mercury pyroantimonate (Hg2Sb2O7) in No. 227 | r2SCAN+rVV10 | formation energy per atom: -1.25 eV per atom
NdIrGe in Pnma | r2SCAN | formation energy per atom: -0.90 eV per atom
Zr6PdZn in I4/mmm | r2SCAN | formation energy per atom: -0.24 eV per atom
Al2Ge4O11 in No. 2 | r2SCAN+rVV10 | formation energy per atom: -2.22 eV per atom
Tl2TiO3 in No. 62 | r2SCAN+rVV10 | formation energy per atom: -2.09 eV per atom
LiScO2 in I41/amd | r2SCAN | formation energy per atom: -3.26 eV per atom
CrNi6Ga in No. 123 | r2SCAN | formation energy per atom: -0.13 eV per atom
Ga4GeSb2Te in No. 121 | HSE06+D3 | formation energy per atom: -0.19 eV per atom
Hf3GeN2 in No. 194 | r2SCAN | formation energy per atom: -1.41 eV per atom
RbNaSnTe5 in No. 140 | r2SCAN+rVV10 | formation energy per atom: -0.60 eV per atom
Ag3NSeO3 in No. 161 | r2SCAN+rVV10 | formation energy per atom: -0.12 eV per atom
strontium squarate (SrC4O4) in No. 140 | r2SCAN | formation energy per atom: -1.26 eV per atom
Cu2In2SeS3 in C2 | r2SCAN | formation energy per atom: -0.62 eV per atom
γ-lead orthovanadate | HSE06 | formation energy per atom: -1.88 eV per atom; vs observed: Pb3V2O8 (P21/c): formation enthalpy -2374 kJ/mol (298 K)
Cu2InBS4 in No. 82 | r2SCAN | formation energy per atom: -0.52 eV per atom
Sc7In3N2 in No. 65 | r2SCAN | formation energy per atom: -1.12 eV per atom
KCo2P2 in I4/mmm | r2SCAN | formation energy per atom: -0.58 eV per atom
YCoCu in No. 74 | r2SCAN | formation energy per atom: -0.10 eV per atom
BiNbO4 in P-1 | r2SCAN | formation energy per atom: -2.30 eV per atom
Cd3Ga2Ge3O12 in No. 230 | r2SCAN | formation energy per atom: -1.79 eV per atom
Na2Pt3Al9 in No. 63 | r2SCAN | formation energy per atom: -0.68 eV per atom
Zn2SnGeSb4 in I-4 | HSEsol | formation energy per atom: -0.07 eV per atom
rutile (titania) | r2SCAN | formation energy per atom: -3.31 eV per atom; vs observed: formation enthalpy -944 kJ/mol (rutile, 298.15 K)
BiSc3Te2 in No. 166 | r2SCAN | formation energy per atom: -1.18 eV per atom